amorphous ternary oxide containing indium and zinc in a mole ratio of 5 to 1, H atom (neighbours In at 1.82 Å (which has 5 O); nearest O at 2.61 and 2.76 Å) at an O vacancy holding one H (charge -1; as H on metal; the missing O was bonded to 3 In; nearest metals In at 1.7 Å, In at 1.9 Å, In at 2.3 Å, Zn at 3.0 Å and In at 3.8 Å) by LAK on r2SCAN geometries (remark: such values missed their lab check, which had only other elements; a learned potential made the glass; it may ionize in a larger cell; metals trap two of the electrons, and in HSE06 such forms are almost never as stable as charge +1) => ²H C_Q 0.044 MHz, EFG asymmetry parameter η 0.04
amorphous ternary oxide containing indium and zinc in a mole ratio of 1 to 1, O atom (bonded to 1 In and 2 Zn; 2.68 Å from the defect) at an O vacancy (charge +2; the missing O was bonded to 4 In; nearest metals In at 1.7 Å, In at 2.5 Å, In at 2.7 Å, In at 2.7 Å and Zn at 3.5 Å) by HSE06 on r2SCAN geometries (remark: such values missed their lab check; a learned potential made the glass; the structure isn't a minimum in HSE06) => ¹⁷O quadrupolar coupling constant C_Q 2.04 MHz
molybdenum monophosphide [P-6m2], suspended (11-20)-oriented film, 1.13 nm in thickness,, 7 atomic layers thick, top surface covered by an ordered nitrogen overlayer at 5.6 atoms nm⁻² by DFT-r2SCAN (remark: magnetic here, unlike the bulk, perhaps spuriously; functionals differ widely on its moments) => largest local magnetic moment on any atom 1.36 μB, minimum local magnetic moment (negative if antiparallel to the largest) -0.03 μB, net magnetic moment per 15-atom cell (sum of atomic moments) 1.82 μB
intermediate for Si-N bond breaking in SiF3-N(CH3)2, a molecular cluster model of SiCN, under acid hydrolysis by H3O⁺ in water, 3 further explicit waters, etchant at 1 mol/L, associative path; at this point: adduct by ωB97M-V/SMD//B3LYP-D4 => Wiberg bond index (WBI) for the Si-N bond to the departing group 0.45, IAO-derived charge of the silicon center 2.01 e, IAO-derived partial atomic charge on the N being displaced -0.49 e, Wiberg bond index (WBI) for the new Si-O bond 0.69
shorted FeCAP made of (001)-oriented Pca21 Hf0.5Zr0.5O2 and Al(111) electrodes, 8 cation layers thick, ordered alloy, fcc Al strained to match the film, abrupt interfaces, single domain, polarization relative to cubic fluorite by RPBE on r2SCAN+rVV10 geometries (remark: the same calculation in r2SCAN+rVV10 missed its lab check; the electrode is strained by up to 6.9%; includes any change in the interface's bonding) => Φn(P away from electrode) − Φn(P toward electrode) -0.18 eV
bixbyite indium sesquioxide, Zn at the In position paired with F at the O position (ZnIn–FO), ground-state configuration in each charge state by DD-r2SCAN (remark: the supercell may bias an open shell's anisotropy; not checked against measurements) => lowest principal value of the force dipole tensor at defect charge q = +1, Fermi level at the top of the valence band (positive when it dilates the crystal) -6.9 eV, second-largest principal value of the elastic dipole tensor Pij at q = +1 with the Fermi level at the valence band edge (positive sign for expansion) -1.1 eV, highest principal component of the elastic dipole tensor, P_max (charge state +1, Fermi level at the valence band maximum, positive for expansion of the host) 0.5 eV
monoclinic hafnium dioxide [P21/c], O-site vacancy paired with an O-site vacancy (VO–VO), first O site 3-coordinate by Hf, mean 2.08 Å, second O site 3-coordinate by Hf, mean 2.08 Å, spin-only moments 1 μB (charge +3) and 0 μB (charge +2) by r2SCAN + one-dimensional multiphonon theory with HSE06 coupling (remark: the pair isn't bound at some charges; from an extrapolated curve; other routes probably dominate; such values missed their lab check badly, and real capture can be far faster) => direct multiphonon electron capture cross-section at room temperature, charge state +3 3.3e-17 cm²
hydrogen interstitial defect in a-Sn-Zn-O, Sn/Zn = 2/1, site-averaged by HISS (remark: a learned potential made the glass; not checked against measurements; in r2SCAN it would probably ionise first at most sites; a larger cell would probably lower r2SCAN's barrier at some sites) => lowest Em for one H jump from metal to metal, charge -1 0.92 eV
hafnium on the silicon site near the interface of o-Hf0.5Zr0.5O2(100) on a-SiO2, 1.0 Å from interface 2 in a-SiO2, coordinated by 5 O by TASK (remark: one site in one model; a metastable level in HSE06; the same calculation in HSE06 missed its lab check) => Et − EV (+1/0, o-Hf0.5Zr0.5O2) 0.59 eV
zirconium orthosilicate [I41/amd], P at the Si position (PSi), charge -1, atom: P with 3 O at 1.56 to 1.59 Å and 1 Si at 2.32 Å, part of the defect by DFT-r2SCAN => QTAIM atomic charge of P in the ground state 2.30 e
Rh(211) (stepped surface) with Pd on one top-plane Rh site by rev-vdW-DF2 => height of the palladium atom over the uppermost atoms of the pristine surface 0.11 Å, Pd off-centering distance 0.12 Å, Pd–Rh nearest-neighbour distance 2.70 Å, q_Bader(Pd) -0.12 e, maximum host-atom displacement Δr_max 0.04 Å
single-layer GaInS2Se with the α-In2Se3 structure, layer sequence S–Ga–Se–In–S from the bottom, uniform polarization switching, lattice not relaxed along the path, polar form with fourfold metal below by HSE06 on r2SCAN+rVV10 geometries (remark: not checked against measurements; not at this method's own saddle) => switching barrier from the polar form 391.86 meV per 5-atom cell
4H-SiC (P63mc) with O on 1.56% of the Si sites (7.6×10²⁰ cm⁻³), periodic array of neutral dopants, site beside 4 C (hexagonal), at the undoped r2SCAN lattice, site symmetry m, no spin-orbit coupling by DFT-r2SCAN (remark: not checked against measurements; another form is close in energy, and other methods may prefer it) => theoretical second-lowest minority-spin impurity band in the forbidden gap, mean energy relative to the valence band edge 2.36 eV, theoretical lower band edge of the second-lowest minority-channel impurity band in the gap above EV 2.29 eV, theoretical second-lowest minority-spin in-gap impurity band, top above E_VBM 2.52 eV, occupation of the second-lowest minority-spin in-gap impurity band 0.0 %, O site projection of the second-lowest impurity band in the minority-spin gap 10 %, neighbor-atom character around O of the second-lowest in-gap impurity band in the minority-spin channel 49 %
H-passivated InN(0001) (2×2) surface with N adatoms, reaction CH3(g) + H* → CH4(g) (abstraction by a radical) at a surface N adatom, surface cell area 1.30 nm² by transition-state theory on rev-vdW-DF2//r2SCAN+rVV10 (remark: r2SCAN+rVV10 missed its lab check on barriers; a higher saddle may lie on the way; an electron probably moves on adsorption; the barrier may be largely the molecule's release from another site; the surface has already gained unpaired spins) => log10(k/s⁻¹) from the adsorbed state at 400 °C 7.4, log10(k/s⁻¹) from the adsorbed state at 550 °C 8.5, log10(k/s⁻¹) from the adsorbed state at 700 °C 9.3
V_O+Cl near the SiO2-on-Si3N4 interface, z = 0.2 Å into amorphous Si3N4, with z = 0 at interface 1 by DFT-HSE06 (remark: one site in one model; the defect moves or rebonds away from this site; not checked against measurements) => energy required to remove the Cl atom to a free neutral atom at fixed defect charge +1 4.51 eV, binding energy Eb referenced to an isolated Cl atom, positive for a bound state, for the Fermi level at the middle of the amorphous Si3N4 band gap 1.92 eV
amorphous ternary oxide containing indium and gallium in a mole ratio of 3 to 1, O atom (neighbours Ga at 1.96 Å (which has 4 O), Ga at 1.97 Å (4 O), In at 2.17 Å (4 O); 2.24 Å from the defect) at an O vacancy (charge +2; the missing O was bonded to 3 In and 1 Ga; nearest metals Ga at 2.0 Å, In at 2.3 Å, In at 2.7 Å, In at 2.8 Å and In at 3.1 Å) by DFT-r2SCAN (remark: not checked against measurements; a learned potential made the glass; without the cell's charged background, about 0.2 eV higher per unit of positive charge; with the core hole its sign may differ) => initial-state contribution to the O 1s binding energy shift from the average over O atoms in the defect-free film 1.11 eV, change in the atom's initial-state O 1s binding energy on introducing the defect 0.86 eV
niobium mononitride [P-6m2], tin impurity atoms dissolved, chemical-potential range limited by precipitation of the pure elements or by vacancies forming spontaneously, without other compounds as competing phases by PBEsol on r2SCAN geometries (remark: the same calculation in r2SCAN missed its lab check; this route is in doubt) => equilibrium activation energy for diffusion by the N vacancy mechanism, relative to its most stable site (Nb-rich limit) 8.63 eV, equilibrium activation energy for diffusion by the N vacancy mechanism, relative to its most stable site (N-rich limit) 16.61 eV
amorphous In-Ga-Zn oxide (In:Ga:Zn = 5:1:6), In atom (bonded to 6 O at 2.07 to 2.34 Å), defect-free, quenched sample 7 by HSE06 on r2SCAN geometries (remark: such values missed their lab check, which had only other elements; a learned potential made the glass) => ¹¹⁵In quadrupolar coupling constant C_Q 196 MHz
polar o-phase (Pca21) ZrO2 (001) film with 6 layers of metal ions and vacuum on both sides, polar axis c, 1×2 cell, 2 OH⁻ on the positive face and 2 H⁺ on the negative face, doped with 1 Y for Zr plus 1 interstitial H per 53 Å² cell, dopants in the outermost cation layer at the positive face by r2SCAN+rVV10 (remark: not checked against measurements; includes a lasting rearrangement of the host; sensitive to the arrangement of H) => vacuum-level offset of the doped film minus that of the undoped film (positively polarized surface relative to negatively polarized surface) -0.49 eV
bare rutile SnO2(110), ordered monolayer of the sulfonic acid C6H6O3S (R-SO3H → RSO3* + H*, R = phenyl, H* on a surface anion), 2.33 molecules per nm², 1 per cell by rev-vdW-DF2 (remark: not checked against measurements; sensitive to the slab's thickness) => per-molecule reaction energy ΔEr (from the uncoated surface and gaseous reactant, ΔEr < 0 favorable) -3.16 eV, grafting energy per unit area from the vapour onto the ungrafted surface (negative = favourable) -7.4 eV/nm²
cesium adatom on free-standing monolayer hexagonal BN by rev-vdW-DF2 (remark: the electrons may not be bound; such values missed their lab check) => transition level ε(0/+) measured from the VBM 2.61 eV, CTL (+1/0) w.r.t. vacuum -3.36 eV
monoclinic gallia, O-site vacancy paired with Ca at the Ga position (VO–CaGa), charge +2, spin 1/2, on the Ga site with 4 O at a mean 1.84 Å and the O site with 3 Ga at a mean 1.91 Å, about C1 symmetry, nucleus: O with 3 Ga at 1.86 to 1.90 Å, 2.89 Å from the atom with the most spin by DFT-HSE06 => spin-up minus spin-down p occupation in the atom's PAW sphere 0.024 electrons
clean MgO(100) surface, reaction MgCl2(PEt3)2* + 2 H* (on O) → Mg vacancy holding 2 H + MgCl2(PEt3)2(g) at a top Mg atom (originally bonded to 5 O), surface unit cell of 1.41 nm² by RPBE//r2SCAN+rVV10 (remark: not checked against measurements; a state may be metastable; crowded by its periodic images) => energy to desorb the etch product -0.16 eV
nickel monoaluminide [Pm-3m], Rh randomly substituted for Ni, Ni-site fraction 24%, overall site fraction 11.8/100, no phonons, direction-averaged by PBEsol + Kubo-Greenwood => residual resistivity ρ0 21.7 μΩ cm, concentration-normalised residual resistivity of the defects 1.8 μΩ cm per % of sites
amorphous ternary oxide containing indium and gallium in a mole ratio of 2 to 1, In atom (bonded to 6 O; 3.17 Å from the defect) at an O vacancy (charge +2; the missing O was bonded to 3 In and 1 Ga; nearest metals In at 2.3 Å, Ga at 2.4 Å, In at 2.5 Å, In at 3.2 Å and Ga at 3.5 Å) by DFT-r2SCAN (remark: such values missed their lab check, which had only other elements; a learned potential made the glass) => ¹¹⁵In quadrupolar coupling constant C_Q 321 MHz, EFG asymmetry parameter η 0.71
Ge(111):H (one H per top Ge atom) after 7.2 nm⁻² of the H is displaced by Br, reaction H(surface) + HBr(g) → Br(surface) + H2(g), surface unit cell of 1.25 nm² by r2SCAN+rVV10 (remark: this method missed its lab check on metals) => average reaction energy from zero to this coverage -0.80 eV, mean energy of reaction for raising the coverage from 4.8 per nm² to this value -0.70 eV
chlorinated α-phase Al2O3(0001) bearing 5.1 terminal chlorine (Cl) and 5.1 bridging OH groups per nm², C atom (in C4H10AlO; bonded to H, O and 2 C) of the adsorbed product of the step O-H* + AlMe2(OiPr) → O-AlMe(OiPr)* + CH4, θ = 0.73 nm⁻² by r2SCAN ΔSCF on r2SCAN+rVV10 geometries (remark: its lab check passed, but had no case like this; the product may have lower forms) => binding energy Eb of the carbon 1s level with respect to the vacuum level of the surface without adsorbates (calibrated to one measured line) 292.94 eV
hydroxyl-covered wurtzite-type ZnO(0001) bearing 5.6 bridge-bonded OH groups per square nanometer, C atom (in C6H15InN; bonded to 2 H, N and C) of the adsorbed product of the step O-H* + InMe2(dmp) → O-InMe(dmp)* + CH4 (dmp = 3-dimethylaminopropyl), θ = 0.92 nm⁻² by r2SCAN ΔSCF on r2SCAN+rVV10 geometries (remark: its lab check passed, but had no case like this; the slab has an unscreened polarization field; the slab's own field lowers the top's lines by roughly 0.2 eV against the substrate's; the product may have lower forms) => binding energy Eb of the carbon 1s level with respect to the vacuum level of the surface without adsorbates (calibrated to one measured line) 289.37 eV
amorphous 1:2:1 indium-gallium-zinc oxide, H atom (neighbours Ga at 1.60 Å (which has 4 O), Ga at 2.05 Å (3 O); nearest O at 2.67 and 2.71 Å) at an O vacancy holding one H (charge -1; as H on metal; the missing O was bonded to 1 In and 2 Ga; nearest metals Ga at 1.7 Å, Ga at 2.1 Å, Ga at 2.5 Å, In at 3.2 Å and In at 3.4 Å) by LAK on r2SCAN geometries (remark: such values missed their lab check, which had only other elements; a learned potential made the glass; metals trap two of the electrons, and in HSE06 such forms are almost never as stable as charge +1; includes a lasting rearrangement of the glass) => ²H C_Q 0.078 MHz, EFG asymmetry parameter η 0.12
(-111) HfF4 surface, reaction Hf* + 4 F* + C2H6(g) → Hf vacancy + HfF3(C2H5)(g) + HF(g) at a top Hf atom (originally bonded to 6 F), surface unit cell of 1.78 nm² by rev-vdW-DF2//r2SCAN+rVV10 (remark: r2SCAN+rVV10 missed its lab check on which materials etch) => energy of the overall reaction per atom removed 4.62 eV
zinc blende gallium(III) arsenide [F-43m], H at an interstitial site paired with a Ga-site vacancy (H_i–V_Ga), ground-state configuration in each charge state by DD-r2SCAN (remark: the spin is unsure) => lowest principal value of the force dipole tensor at defect charge q = 0 (positive when it dilates the crystal) -4.1 eV, P2 (q = 0), elastic dipole tensor eigenvalue with P1 ≤ P2 ≤ P3 (positive for expansion) -4.1 eV, largest principal value of the elastic dipole tensor in charge state 0 (positive for lattice expansion) 1.0 eV
amorphous 2:1:3 indium-gallium-zinc oxide, O atom (bonded to 2 Ga and 1 Zn; 2.61 Å from the defect) at an O vacancy holding one H (charge -1; as H on metal; the missing O was bonded to 2 In and 2 Zn; nearest metals In at 1.4 Å, In at 2.3 Å, Zn at 2.4 Å, Zn at 3.1 Å and Zn at 3.1 Å) by DFT-r2SCAN (remark: not checked against measurements; a learned potential made the glass; it may ionize in a larger cell; metals trap two of the electrons, and in HSE06 such forms are almost never as stable as charge +1; without the cell's charged background, about 0.2 eV higher per unit of positive charge; with the core hole its sign may differ) => initial-state contribution to the O 1s binding energy shift from the average over O atoms in the defect-free film 0.12 eV, change in the atom's initial-state O 1s binding energy on introducing the defect -0.07 eV